crystal & space group & case & theory & result \\
\hline
AgRh$_{7}$ & No. 225 & - & LDA+SOC & DOS near E$_{F}$ (about ±0.2 eV) 1.515 states/eV per atom; Hill shear modulus 137.8 GPa; VRH Young's modulus 356.6 GPa; C$_{11}$ 415.0 GPa; C$_{12}$ 224.0 GPa; C$_{44}$ 176.2 GPa \\
Au4CuAg4 & I-42m & on the lattice of Au4CuIn4 & GGA-PBEsol & DOS near E$_{F}$ (about ±0.2 eV) 0.284 states/eV per atom \\